Calculated properties

At the optPBE-vdW level, Ca2 Rh2 Sb1(100) [C2/c] (film thickness 4.8 Å) shows a density of states within about 0.2 eV of the Fermi level of 0.624 states/eV per atom.